Computed values

When Fe₅Ru₄Ge₃ (#139) is calculated with r2SCAN, the density is 9.76 g/cc, the energy relative to competing phases is 18 meV/atom, the cohesion energy is 5.18 eV/atom and the electronic density of states at the Fermi level N(EF) is 0.52 per eV per atom.

We ran r2SCAN+U on NiP₂O₆ (#15) and found that its density is 3.60 g/cc.

When MgAlF₅ (#71) is calculated with r2SCAN, the density is 3.07 g/cc, the energy relative to competing phases is 46 meV/atom and the cohesion energy is 5.19 eV/atom.

When ordered Se₃BrCl (#2) is calculated with r2SCAN+rVV10, the density is 4.20 g/cc, the energy relative to competing phases is 21 meV/atom and the cohesion energy is 2.33 eV/atom.

We ran r2SCAN+D4 on ZrI₃ (#193) and found that its density is 5.00 g/cc and its energy relative to competing phases is 7 meV/atom. Experimentally, ZrI3 (P63/mcm) has a density of 5.18 g/cm³ (hexagonal).

When Sr₂Ta₂O₇ (#63) is calculated with r2SCAN, the density is 6.99 g/cc, the energy relative to competing phases is -11 meV/atom and the cohesion energy is 6.91 eV/atom.

We ran r2SCAN on MnPtGe (#194) and found that its density is 11.48 g/cc, its energy relative to competing phases is 65 meV/atom, its cohesion energy is 4.70 eV/atom and its electronic density of states at the Fermi level N(EF) is 0.38 per eV per atom.

We ran PBE on Ta₆AlSn (#200) and found that its density is 14.00 g/cc, its energy relative to competing phases is 46 meV/atom, its cohesion energy is 6.99 eV/atom and its electronic density of states at the Fermi level N(EF) is 1.56 per eV per atom.

We ran r2SCAN on MgPb (#187) and found that its density is 7.28 g/cc, its cohesion energy is 2.29 eV/atom and its electronic density of states at the Fermi level N(EF) is 0.40 per eV per atom.

We ran r2SCAN+rVV10 on scheelite RbRuO₄ and found that its density is 3.85 g/cc and its cohesion energy is 4.39 eV/atom.

We ran r2SCAN+rVV10 on Sr₂MgO₂Cl₂ (#12) and found that its density is 3.62 g/cc, its energy relative to competing phases is 173 meV/atom and its cohesion energy is 4.85 eV/atom.

When SrV2O6 (C2/m) is calculated with r2SCAN+rVV10, the density is 3.53 g/cc, the energy relative to competing phases is 55 meV/atom and the cohesion energy is 6.02 eV/atom.

When LiOsWO6 (P21/c) is calculated with r2SCAN+rVV10, the density is 8.51 g/cc, the energy relative to competing phases is 51 meV/atom and the cohesion energy is 5.82 eV/atom.

When NiBe (Pm-3m) is calculated with PBE, the density is 6.32 g/cc, the cohesion energy is 4.71 eV/atom and the electronic density of states at the Fermi level N(EF) is 0.60 per eV per atom. When it is measured, the density is 6.252 g/cm³ (X-ray density).

When LiAsO3 (R3c) is calculated with r2SCAN+U, the density is 5.07 g/cc. In the lab, LiAsO3 (C2/c) shows a density of 3.66 g/cm³ (single crystal, pycnometry).

When SrLaNi₂O₄ (#139) is calculated with r2SCAN, the density is 6.58 g/cc, the energy relative to competing phases is 69 meV/atom, the cohesion energy is 5.58 eV/atom and the electronic density of states at the Fermi level N(EF) is 0.10 per eV per atom.

When Be₂B₂O₅ (#15) is calculated with r2SCAN, the density is 2.34 g/cc and the cohesion energy is 6.50 eV/atom.

We ran PBEsol on Sc2Ti2B5C (P-3m1) and found that its density is 4.13 g/cc and its electronic density of states at the Fermi level N(EF) is 0.32 per eV per atom.

When BaSn₂ (#141) is calculated with LDA, the density is 6.15 g/cc and the electronic density of states at the Fermi level N(EF) is 0.44 per eV per atom.

When scheelite-type CaSeO₄ is calculated with PBE, the density is 3.92 g/cc, the energy relative to competing phases is 20 meV/atom and the cohesion energy is 4.46 eV/atom. Experimentally, CaSeO4 (I41/a) has a density of 3.93 g/cm³ (tetragonal).

When ScMn₄Zn₄Ga₄ (#139) is calculated with r2SCAN, the density is 6.69 g/cc, the cohesion energy is 2.83 eV/atom and the electronic density of states at the Fermi level N(EF) is 0.434 per eV per atom.

We ran r2SCAN+rVV10 on Ba₂P₇Cl (#11) and found that its density is 3.47 g/cc, its energy relative to competing phases is -12 meV/atom and its cohesion energy is 4.06 eV/atom.

When CdRhO₃ (#148) is calculated with r2SCAN, the density is 7.23 g/cc, the energy relative to competing phases is 73 meV/atom, the cohesion energy is 4.01 eV/atom and the electronic density of states at the Fermi level N(EF) is 0.38 per eV per atom.

We ran r2SCAN+rVV10 on CaEu2H6 (P-6) and found that its density is 5.13 g/cc, its energy relative to competing phases is 7 meV/atom and its cohesion energy is 3.04 eV/atom.

We ran r2SCAN on CeCo5P3 (Cmcm) and found that its density is 7.65 g/cc, its cohesion energy is 4.92 eV/atom and its electronic density of states at the Fermi level N(EF) is 0.52 per eV per atom.

We ran r2SCAN on CdS₂O₆ (#148) and found that its density is 3.47 g/cc, its energy relative to competing phases is 34 meV/atom and its cohesion energy is 4.02 eV/atom.

We ran PBEsol on TiFeP (Pnma) and found that its density is 6.27 g/cc and its electronic density of states at the Fermi level N(EF) is 0.88 per eV per atom.

We ran r2SCAN on CaThF₅ (#19) and found that its density is 5.74 g/cc, its energy relative to competing phases is 200 meV/atom and its cohesion energy is 5.77 eV/atom.

When Sb₂O₃ (#173) is calculated with PBE, the density is 3.44 g/cc and the cohesion energy is 4.21 eV/atom. When Sb2O3 (phase not stated) is measured, the cohesive energy is 4.0547 eV per atom (0 K). When Sb2O3 (valentinite, Pccn) is measured, the density is 5.7 g/cm³.

We ran PBE on Cs₂Te (#62) (no spin) and found that its density is 3.98 g/cc and its cohesion energy is 2.31 eV/atom. When Cs2Te (Pnma) is measured, the density is 4.3 g/cm³ (pycnometric).

We ran r2SCAN on LuBiF₆ (#174) and found that its density is 7.46 g/cc, its energy relative to competing phases is 30 meV/atom and its cohesion energy is 4.96 eV/atom.

We ran r2SCAN on NaFeF₄ (#147) and found that its density is 3.31 g/cc and its cohesion energy is 4.27 eV/atom. Experimentally, NaFeF4 (NaNbO2F2 type, P21/c) has a density of 3.28 g/cm³ (single crystal, measured density).